DFT results

Within r2SCAN+rVV10, the reaction Br* + H* → HBr(g) (recombinative desorption) at two bonded surface atoms (Si-Br and Si-H) on otherwise H-covered Si(110) (1.25 nm² cell) is found to have a zero-point correction to ΔE_rxn, to the separated products of -0.09 eV.
The reaction SiH2Cl2(g) → SiHCl2* + H* (dissociative adsorption; SiHCl2 goes to the Ge atom and H to the Si atom) at neighbouring atoms of two dimers in one row (bare Si and bare Ge) on bare Si(001)-2×1 surface (surface supercell of 2.36 nm²) was studied in r2SCAN+rVV10 (remark: the path was followed in a higher electronic state), where its zero-point vibrational energy (ZPVE) correction to the reaction energy of the product relative to the separated reactants equals 0.02 eV.